Simulation summary

Crystal, Case, Theory, Remark, Result
Ni(dmap)2 adsorbed on Al-terminated NiAl(100), dmap: 1-dimethylamino-2-propoxide, rev-vdW-DF2, a bond is so stretched that an adsorbate may be little more than its pieces, longest intra-adsorbate C-N bond length 1.50 angstrom; nickel–nitrogen bond length in the adsorbate 2.05 angstrom
Mo((CH3)3CN)2(N(CH3)2) adsorbed on Si-terminated Mo5Si3(110), -, rev-vdW-DF2, -, longest intra-adsorbate C-N bond length 1.52 angstrom